Calculated properties

| compound | case | theory | remark | formation energy at the most stable site (charge +2) [eV] | formation energy at the most stable site (charge 0) [eV] |
|---|---|---|---|---|---|
| vacant O site in amorphous InGaZnO4 | averaged across samples, EF at the CBM, relative to half the O2 energy | DD-PBE0 | a learned potential made the glass; not checked against measurements | 2.94 | 2.55 |